At the r2SCAN+rVV10 level, the reaction Hf-O-H* + GaMe3 → Hf-O-GaMe2* + CH4 (next cycle's ligand exchange; following O-H* + HfCl4 → O-HfCl3* + HCl and then O-HfCl3* + H2O → O-HfCl2(OH)* + HCl and then O-HfCl2(OH)* + H2O → O-HfCl(OH)2* + HCl and then O-HfCl(OH)2* + H2O → O-Hf(OH)3* + HCl; the grafted Hf is bonded to one O and one OH of the surface) on SiO2(101) surface (α-cristobalite) bearing 4.9 OH/nm² as single silanols (periodic surface cell, 1.63 nm²) (remark: not checked against measurements) shows an adsorption energy before reaction (negative if bound) of -0.89 eV, a reaction energy (from the separated reactants to the separated products) of -1.46 eV, a reaction energy (from the separated reactants to the separated products, at the best site found) of -1.61 eV, a reaction energy (from the separated reactants to the adsorbed products, before desorption) of -1.59 eV and a desorption energy of the gaseous product of 0.13 eV.
At the rev-vdW-DF2//r2SCAN+rVV10 level, the reaction CH3(g) + H* → CH4(g) (abstraction by a radical) at a surface N adatom on N-adatom 2×2 surface of GaN(0001), covered with H (periodic surface cell, 1.05 nm²) (remark: not checked against measurements; an electron probably moves on adsorption; the surface has already gained unpaired spins) shows an adsorption energy before reaction (negative if bound) of -0.90 eV.
At the rev-vdW-DF2//r2SCAN+rVV10 level, the ligand transfer O* + CF4 → O-CF3* + F*, which hands F to a top Mo atom (originally bonded to 6 O) on clean α-MoO3(010) (1.29 nm^2 surface supercell) (remark: not checked against measurements; the slab may be too thin) shows an adsorption energy before reaction (negative if bound) of -0.11 eV and a reaction energy (from the separated reactants to the product) of 0.47 eV.
At the r2SCAN+rVV10 level, the reaction Si4H10(g) → Si2H5* + Si2H5* (dissociative adsorption) at two neighbouring rebonded atoms at a step's foot (bare Si and bare Si) on Si(001)-(2×1) with SB steps having rebonded edges and H passivation away from the reaction site (periodic surface cell, 4.73 nm²) (remark: not checked against measurements) shows an adsorption energy before reaction (negative if bound) of -0.69 eV and a reaction energy (from the separated reactants to the product) of -2.80 eV.
According to ωB97M-V//r2SCAN+rVV10, the ligand transfer F* + HCl → Cl* + HF, which hands Cl to the added Hf atom (originally bonded to 6 F) on HfF4(100) plus one HfF4 unit (1.52 nm^2 surface supercell) (remark: not checked against measurements) has an adsorption energy before reaction (negative if bound) of -0.50 eV, a reaction energy (from the separated reactants to the separated products) of 0.24 eV, a reaction energy (from the separated reactants to the adsorbed products, before desorption) of -0.25 eV and a desorption energy of the gaseous product of 0.50 eV.
At the HSE06-D3(BJ)//r2SCAN+rVV10 level, the etch step (*N)2SiF2 + HF(g) → (*N)SiF3 + *NH (HF breaking the Si-N back bond, with a neighbouring group of the surface as the proton's relay; once the site has reacted with 1 HF; the site also has a dative bond to *NH) on amorphous Si3N4 with 4.3 NH2 and 4.3 NH per nm² (at the Si that starts bonded to F at 1.64, F at 1.68, N at 1.86, N at 1.96 and N at 1.97 Å, whose 1.86 Å bond breaks, 1.16 nm² cell) (remark: not checked against measurements; one patch of a glass that a learned potential made; one site of one small amorphous model; the surface is metastable, as it has a lower form) shows an adsorption energy before reaction (negative if bound) of -0.85 eV and a reaction energy (from the separated reactants to the product, at the best site found) of -4.03 eV.
At the RPBE//r2SCAN+rVV10 level, the ligand transfer F* + BCl3 → Cl* + BFCl2, which hands Cl to a top Zn atom (originally bonded to 4 F and 1 O) on fluorinated wurtzite ZnO(10-10), with 11.9 F per nm² (1.34 nm² cell) (remark: not checked against measurements; the surface is metastable, as it has a lower form) shows an adsorption energy before reaction (negative if bound) of 0.22 eV, a reaction energy (from the separated reactants to the separated products) of -0.95 eV, a reaction energy (from the separated reactants to the adsorbed products, before desorption) of -0.68 eV and a desorption energy of the gaseous product of -0.27 eV.
At the rev-vdW-DF2//r2SCAN+rVV10 level, the reaction SiH2(g) + CH3* → CH2(SiH3)* (insertion in a surface bond) at a surface Si atom on 4H-SiC(0001) that is otherwise covered with H (neighbouring Si capped by H, 0.98 nm² simulation cell) (remark: not checked against measurements; a structure isn't fully relaxed) shows an adsorption energy before reaction (negative if bound) of -0.32 eV and a reaction energy (from the separated reactants to the product) of -2.28 eV.
According to rev-vdW-DF2//r2SCAN+rVV10, the reaction SiH4(g) → SiH3* + H* (dissociative adsorption; SiH3 goes to the Si atom and H to the Ge atom) at the two atoms of one dimer (bare Si and bare Ge) on bare Si0.5Ge0.5(001)-2×1 surface, epitaxially strained to silicon (−2.0%) (periodic surface cell, 2.36 nm²) (remark: not checked against measurements; one random arrangement of the alloy) has an adsorption energy before reaction (negative if bound) of -0.28 eV and a reaction energy (from the separated reactants to the product) of -1.58 eV.
At the HSE06-D3(BJ)//r2SCAN+rVV10 level, the reaction O-H* + Si2Cl6 → O-Si(SiCl3)Cl2* + HCl (first ligand exchange; SiCl3 = trichlorosilyl) on bixbyite-structure In2O3(111) surface hydroxylated with 3.4 bridge-bonded OH per nm² (periodic surface cell, 1.78 nm²) (remark: not checked against measurements) shows an adsorption energy before reaction (negative if bound) of -1.86 eV and a reaction energy (from the separated reactants to the separated products, at the best site found) of -1.55 eV.
According to HSE06-D3(BJ)//r2SCAN+rVV10, the reaction SiH2Cl2(g) → SiH2Cl* + Cl* (dissociative adsorption; the two halves go to facing atoms of two dimer rows) at whichever two nearby dimer atoms give the lowest path (bare Ge and bare Ge) on clean Ge(001)-2×1, strained by −3.0% in its plane (2.41 nm² cell) (remark: not checked against measurements) has an adsorption energy before reaction (negative if bound) of -0.65 eV and a reaction energy (from the separated reactants to the product) of -1.29 eV.
At the ωB97M-V//r2SCAN+rVV10 level, the ligand transfer F* + Si(CH3)3(NMe2) → NMe2* + SiF(CH3)3, which hands NMe2 to a top Hf atom (originally bonded to 5 F and 1 O) on amorphous HfO2 with 6.7 F/nm² (1.19 nm^2 surface supercell) (remark: not checked against measurements; one patch of a glass that a learned potential made; the surface is metastable, as it has a lower form) shows an adsorption energy before reaction (negative if bound) of -1.26 eV, a reaction energy (from the separated reactants to the adsorbed products, before desorption) of -0.51 eV and a reaction energy (from the separated reactants to the separated products, in the surface's lowest form found) of -0.33 eV.
At the HSE06-D3(BJ)//r2SCAN+rVV10 level, the reaction PH3(g) → PH2* + H* (dissociative adsorption) at the two atoms of one dimer (bare Si and bare Si) on clean Si(001)-2×1 with a single Sb atom at the nearest non-bonded equivalent surface site (periodic surface cell, 2.36 nm²) (remark: not checked against measurements; the adsorbed state is at another site) shows an adsorption energy before reaction (negative if bound) of -1.43 eV.
At the HSE06-D3(BJ)//r2SCAN+rVV10 level, the etch step *ZnF + HF(g) → *ZnF-F + H (on 1 O) (HF splitting its H-F bond; once the site has reacted with 1 HF) on bare a-InGaZnO4 (at a site with one Zn that starts bonded to F at 1.96, O at 1.96, O at 1.98 and O at 2.04 Å, 1.16 nm² cell) (remark: not checked against measurements; one patch of a glass that a learned potential made; the reference surface relaxed to a lower form) shows an adsorption energy before reaction (negative if bound) of -0.87 eV and a reaction energy (from the separated reactants to the product) of -0.72 eV.
At the RPBE//r2SCAN+rVV10 level, the reaction O-H* + InCl3 → O-InCl2* + HCl (first ligand exchange) on hydroxylated β-Ga2O3(010) surface (5.8 terminal OH nm⁻², 5.8 bridging OH nm⁻²) (periodic surface cell, 1.37 nm²) (remark: not checked against measurements) shows an adsorption energy before reaction (negative if bound) of -0.09 eV, a reaction energy (from the separated reactants to the separated products) of 0.73 eV and a reaction energy (from the separated reactants to the separated products, at the best site found) of -0.43 eV.
According to RPBE//r2SCAN+rVV10, the reaction PH3(g) → PH2* + H* (dissociative adsorption; PH2 goes to the Si atom and H to the Ga atom) at the two atoms of one dimer (bare Si and bare Ga) on clean Si(001)-(2×1) surface (periodic surface cell, 2.36 nm²) (remark: not checked against measurements; the adsorbed state is at another site) has an adsorption energy before reaction (negative if bound) of -0.64 eV.